Simulation summary

We ran DFT-PBEsol on Co1 Ni1 O6 Ti2 [R3] (+1% uniaxial strain along [0001]) and found that its net magnetic moment is 0.50 μB per atom.
When MoFeB [Fmmm] (+3% biaxial strain in the (001) plane) is calculated with DFT-PBE, the net magnetic moment is 0.00 μB per atom.
We ran DFT-PBEsol on Mn1 Se2 Zn1 [C2/m] and found that its net magnetic moment is 0.00 μB per atom.
When Fe5 Ni2 Pd2 Pt1 [P4mm] (on the lattice of Fe5Co2PtNi2) is calculated with DFT-PBEsol, the net magnetic moment is 1.61 μB per atom.
We ran DFT-PBEsol on Li1 Ru3 Si2 [P6/mmm] and found that its net magnetic moment is 0.19 μB per atom.
We ran DFT-PBEsol on Br1 Mn2 P1 [Cm] and found that its net magnetic moment is 0.00 μB per atom.
When L11 NiCu [R-3m] is calculated with revPBE, the net magnetic moment is 0.06 μB per atom.
We ran DFT-PBEsol on PtCo2Si3 [P4/mmm] and found that its net magnetic moment is 0.14 μB per atom.
We ran DFT (LDA) on S1 Te1 V1 [P3m1] and found that its net magnetic moment is 0.29 μB per atom.
We ran DFT (LDA) on O3 Ti1 V1 [Pm-3m] (at 4 GPa) and found that its net magnetic moment is 0.60 μB per atom.
We ran DFT-PBE on Ru3 Sb4 V2 [P63/mmc] and found that its net magnetic moment is 0.41 μB per atom.
We ran DFT-r2SCAN on ordered Cs0.5Na3.5NiO3 [C2/m] and found that its net magnetic moment is 0.00 μB per atom.
When Bi1 Mn1 Sn1 [Fmmm] (-2.25% biaxial strain in the (010) plane) is calculated with DFT-PBE, the net magnetic moment is 0.99 μB per atom.
When Ba2 Fe1 O6 V1 [Pmm2] (-2.4% uniaxial strain along [100], other dimensions held) is calculated with DFT-PBEsol, the net magnetic moment is 0.37 μB per atom.
When antiperovskite Co3InN is calculated with revPBE, the net magnetic moment is 0.58 μB per atom.
When a two-dimensional structure of Br4 Co1 Cr3 S4 (+2.4% uniaxial strain along a shortest lattice vector) is calculated with DFT-PBE, the net magnetic moment is 0.75 μB per atom.
We ran LDA (VWN) on a two-dimensional structure of vanadium diselenide and found that its net magnetic moment is 0.30 μB per atom.
When Mn2 Mo1 O9 Sr3 [P63/mmc] is calculated with DFT-r2SCAN, the net magnetic moment is 0.53 μB per atom.
We ran AM05 on Ge1 Pt4 V1 [P-6m2] (+2.4% biaxial strain in the (0001) plane) and found that its net magnetic moment is 0.17 μB per atom.
When a two-dimensional structure of manganese(II) chloride is calculated with DFT-PBEsol, the net magnetic moment is 1.67 μB per atom.
When O4 Ti1 V1 [Cmmm] is calculated with DFT-PBEsol, the net magnetic moment is 0.17 μB per atom.
We ran RPBE on CuCrO2 [C2/m] (at 10 GPa) and found that its net magnetic moment is 0.00 μB per atom.
We ran DFT-PBEsol on Ga2 La1 Mn1 [P4/mmm] (+1.2% biaxial strain in the (001) plane) and found that its net magnetic moment is 0.79 μB per atom.
We ran DFT-r2SCAN on Li1 Ni1 O7 P2 [C2] (+1.6% biaxial strain in the (100) plane, other dimensions held) and found that its net magnetic moment is 0.09 μB per atom.